[RPBE on rescaled r2SCAN geometries] Cu in Fm-3m, Zn_Cu-O_i pair, supercell, N_sites = 108 (remark: not checked against measurements): binding energy Eb in the most energetically favorable arrangement identified (positive values indicate attraction) = 0.091 eV